{"compound": "Pd9Au2Bi", "space_group": "P4/mmm", "method": "r2SCAN meta-GGA", "4d orbital population per Pd atom (occupied states)": 9.3, "DOS-weighted average of E − E_F over occupied Pd 4d states [eV]": -2.36, "5d orbital population per Au atom (occupied states)": 9.7, "DOS-weighted average of E − E_F over occupied Au 5d states [eV]": -3.99, "6s orbital population per Bi atom (occupied states)": 1.7, "DOS-weighted average of E − E_F over occupied Bi 6s states [eV]": -11.34}